- hexagonal Y$_{3}$Mg$_{2}$Pt$_{3}$ (space group P6$_{3}$/mcm): DFT (r2SCAN) volume per atom 21.7 Å³ per atom
- tetragonal CaLa$_{2}$Ag$_{2}$ (space group P4/mbm): DFT (r2SCAN) closest Ag–Ag contact distance 3.11 Å, distance between the nearest lanthanum and silver atoms 3.24 Å, distance between the nearest calcium and silver atoms 3.40 Å